DFT-r2SCAN predicts that a carbon dopant on a sulfur site next to a vacancy on the tungsten sublattice in 2H-tungsten disulphide (2H phase, at the experimental lattice parameters, q = 0) (remark: such values missed their lab check, which had only other elements) has a W 4f binding energy shift relative to defect-free bulk in the initial-state approximation (single atom 3.1 Å from the defect centre) of -0.06 eV, a W 4f binding energy shift relative to defect-free bulk in the initial-state approximation (single atom 3.2 Å from the defect centre) of -0.09 eV, a W 4f binding energy shift relative to defect-free bulk in the initial-state approximation (single atom 3.4 Å from the defect centre) of 0.22 eV, a W 4f binding energy shift relative to defect-free bulk in the initial-state approximation (single atom 3.5 Å from the defect centre) of 0.19 eV, a S 2p binding energy shift relative to defect-free bulk in the initial-state approximation (single atom 3.5 Å from the defect centre) of -0.01 eV and a S 2p binding energy shift relative to defect-free bulk in the initial-state approximation (single atom 3.7 Å from the defect centre) of -0.01 eV.